First-principles data

HSE06+SOC predicts that the neutral H interstitial in Cs2PbCl2At2 (space group I4/mmm, tetragonal) (cell size N_atoms = 35) has a total magnetization of the cell of 0.983 Bohr magnetons and a magnitude of the largest atomic orbital magnetic moment of 0.012 Bohr magnetons. PBEsol gives Sb substituting for Se in Cd6SSe2Te3 (space group Pmm2, orthorhombic) (1 out of 4) (remark: doubtful) a total magnetization of the cell of 0.333 Bohr magnetons and a largest local spin magnetic moment μ_spin of 0.084 Bohr magnetons.